Simulation summary

| formula | theory | remark | adsorption energy relative to the free atom (negative = bound) [eV] |
|---|---|---|---|
| single Mo adatom on Cu(111) with 0.25 ML Ru substituted into the top layer | r2SCAN+rVV10 | this method missed its lab check on metal adatoms; the adatom is metastable, as it's lower once it enters or rearranges the surface; the slab's magnetism may be an artefact; the added element's arrangement is assumed | -3.685 |